DFT results

Compound & Symmetry & Theory & V/N [A^3/atom] \\
\hline
Mn3As2 & C2/m & PBEsol & 13.3 \\